Simulation summary

* RbRu₂As₂ (I4/mmm): r²SCAN magnetization M 0.00 Bohr magnetons per atom